Computed values

Q: What does r2SCAN+D3(BJ) give for the (100) face of orthorhombic PtNaCsAs<sub>2</sub> (Cmcm) (film thickness 13.6 Å)?
A: The IP is 2.76 eV.